Task: estimate the DFT (PBEsol) result for the band of the rock of CH3 bonded to N (mixed with the antisymmetric N-C stretch of CH3 bonded to N; the 3rd highest in wavenumber of 3 such; 2 modes per cell) at the reacting site after the step Si-H* + Mo(NtBu)2(NMe2)2 → Si-Mo(NtBu)2(NMe2)* + HNMe2 on 2×1-reconstructed (100) face of silicon with one hydrogen atom chemisorbed on every dimer atom (in-plane cell area of 1.2 nm²) (remark: not checked against measurements; the product may have lower forms; rough, from few k-points).
Answer: IR band intensity per simulation cell (sum over both field directions parallel to the surface) 4.9 km/mol

Q: What does rev-vdW-DF2 give for the band of the Si-O stretch of OH bonded to Hf and Si (mixed with the Si-O stretch of OH bonded to Ga and Si; one mode per cell) at the reacting site after the step Ga-O-H* + HfCl4 → Ga-O-HfCl3* + HCl (earlier: GaMe3 binds at O-H and loses Me as CH4, then H2O replaces the grafted group's Me with OH, releasing CH4 (twice)) on hydroxylated α-cristobalite SiO$_{2}$(101) (single silanols, 4.9 OH/nm²) (in-plane cell area of 1.6 nm²) (remark: not checked against measurements; the product may have lower forms)?
A: The IR intensity per cell with the field normal to the surface is 81 km/mol.

Q: What does DFT (PBEsol) give for the band of the rock of NH2 bonded to Si (mixed with the wag of NH2 bonded to Hf and Si; the highest in wavenumber of 3 such; one mode per cell) at the reacting site after the step N-HfCl(NH2)2* + NH3 → N-Hf(NH2)3* + HCl (earlier: HfCl4 binds at N-H and loses Cl as HCl, then NH3 replaces the grafted group's Cl with NH2, releasing HCl (twice)) on β-Si$_{3}$N$_{4}$(0001) functionalized with NH$_{2}$ at 6.0/nm² and NH at 6.0/nm² (in-plane cell area of 1.5 nm²) (remark: not checked against measurements; the product may have lower forms)?
A: The IR intensity per cell with the field normal to the surface is 3.4 km/mol.

Q: What does DFT (PBEsol) give for the band of the symmetric C-H stretch of CH3 bonded to Si (the lower in wavenumber of 2 such; one mode per cell) at the reacting site after the step O-H* + O-SiMe2(NMe2)* → (O)2SiMe2* + HNMe2 (earlier: SiMe2(NMe2)2 binds at O-H and loses NMe2 as HNMe2) on a-InGaZnO$_{4}$ terminated by OH at an areal density of 6.9 nm⁻² (in-plane cell area of 1.2 nm²) (remark: not checked against measurements; one small patch, and a learned potential made the glass; the product may have lower forms; rough, from few k-points)?
A: The IR band intensity per simulation cell (sum over both field directions parallel to the surface) is 21 km/mol.

Task: estimate the DFT (PBEsol) result for the band of the symmetric C-H stretch of CH3 bonded to C (2 modes per cell) at the reacting site after the step Ru(dmbd)(CO)3 → Ru(dmbd)(CO)2* + CO* (dmbd = 2,3-dimethylbutadiene) on adsorbate-free Mo(110) (in-plane cell area of 1.1 nm²) (remark: not checked against measurements; the product may have lower forms).
Answer: IR intensity per cell with the field normal to the surface 6.5 km/mol

Task: estimate the rev-vdW-DF2 result for the band of the bend of OH bonded to two Hf (the 2nd highest in wavenumber of 5 such; one mode per cell) at the reacting site before the step O-H* + MoO2Cl2 → O-MoO2Cl* + HCl on a-HfO$_{2}$ terminated by OH at an areal density of 6.7 nm⁻² (in-plane cell area of 1.2 nm²) (remark: not checked against measurements; one small patch, and a learned potential made the glass).
Answer: IR intensity per cell with the field normal to the surface 23 km/mol

Q: What does rev-vdW-DF2 give for the band of the rock of CH3 bonded to three Ru (the higher in wavenumber of 2 such; one mode per cell) at the reacting site after the step InMe3 → InMe2* + Me* on adsorbate-free Ru(0001) (in-plane cell area of 1.0 nm²) (remark: not checked against measurements; the product may have lower forms)?
A: The IR intensity per cell with the field normal to the surface is 0.0 km/mol.

Task: estimate the HSE06-D3(BJ) result for the band of the antisymmetric C-H stretch of CH3 bonded to Mg and Si (mixed with the antisymmetric C-H stretch of CH3 bonded to Si; 2 modes per cell) at the reacting site after the step SiMe3(NMe2) → SiMe3* + NMe2* on bare MgO(100) (1.4 nm² cell) (remark: not checked against measurements; the product may have lower forms).
Answer: IR intensity per cell with the field normal to the surface 3.3 km/mol

Task: estimate the r2SCAN+rVV10 result for the band of the wag of CH2 bonded to C and Ir (mixed with the rock of CH3 bonded to C; one mode per cell) at the reacting site after the step ZnEt2 → ZnEt* + Et* on adsorbate-free Ir(111) (in-plane cell area of 1.0 nm²) (remark: not checked against measurements; noisy force constants; the product may have lower forms).
Answer: IR intensity per cell with the field normal to the surface 7.9 km/mol

Task: estimate the rev-vdW-DF2 result for the band of the antisymmetric C-H stretch of CH3 bonded to N (the lower in wavenumber of 2 such; 2 modes per cell) at the reacting site after the step Hf(NMe2)4 → Hf(NMe2)3* + NMe2* on adsorbate-free Ge(100) with tilted dimers in a p(2×2) arrangement (in-plane cell area of 1.3 nm²) (remark: not checked against measurements; the product may have lower forms).
Answer: IR intensity per cell with the field normal to the surface 9.4 km/mol